Calculated properties

Within HISS, the (001) surface of ZrAg4 (Immm) (21.8 Å film) (remark: doubtful: it includes the strain energy of another functional's geometry) is found to have a surface energy of 0.83 J/m².
A (001)-oriented surface of LaFeF6 (Fm-3m, cubic) (thickness t = 4.3 Å) was studied in GW (G0W0@r2SCAN), where its calculated Eg equals 7.23 eV.
A free-standing 2D crystal of Hf2TiSe2Te4 was studied in v2-sregTM, where its density of states within about 0.4 eV of the Fermi energy equals 0.260 states/eV per atom.
A (11-20)-oriented surface of CaGeO3 (R-3, rhombohedral) (thickness t = 7.7 Å) was studied in vdW-DF3-opt2, where its E_vac − E_CBM equals 3.56 eV.
HgZnSTe (P-4m2, tetragonal) was studied in SG4, where its enthalpy of formation equals -0.27 eV atom⁻¹.
KPbP (P63mc, hexagonal) was studied in HSE06, where its unit-cell parameter a equals 4.148 Å, its lattice parameter c equals 12.69 Å, its ρ equals 4.871 g cm⁻³, its ⟨dNN⟩ equals 2.879 Å and its shortest interatomic distance equals 2.728 Å.
Within r2SCAN, Ir_Rh in NbRhCu4 (F-43m, cubic) (1-in-4 replacement) is found to have a ΔE_sub of -0.10 eV.
Within PBEsol, the (100) surface of KLi2As (Pmmn) (8.9 Å film) is found to have an E_vac − E_CBM of 2.68 eV.